Calculated properties

Q: What does r²SCAN molecular dynamics give for the recoil ejection of F from the surface of Si(111) with an on-top Cl monolayer (one per top Si) in which F replaces Cl at an areal density of 5.2 nm⁻² (F atom 0.45 Å below the topmost atom, with 1 F-Si bond to the surface, 6.719 eV recoil along the outward surface normal, 1.15 nm² cell, 0 K, single trajectory)?
A: The out-of-plane kinetic energy of the fluorine atom at 6.86 fs is 4.95 eV, the out-of-plane kinetic energy of the fluorine atom at 15.32 fs is 2.98 eV, the out-of-plane kinetic energy of the fluorine atom at 24.36 fs is 1.79 eV, the out-of-plane kinetic energy of the fluorine atom at 38.51 fs is 1.06 eV and the out-of-plane kinetic energy of the fluorine atom at 56.6 fs is 0.70 eV.